| crystal | space group | case | theory | near-Fermi-level density of states (DOS, window half-width ≈ 0.2 eV) [states/eV per atom] | strain energy Es [meV/atom] | stress along the uniaxial loading direction (positive for tension) [GPa] |
|---|---|---|---|---|---|---|
| Mg2 Pb1 | Fm-3m, cubic | +3% strain applied along the [001] axis | PW91 | 0.109 | 3.484 | 1.187 |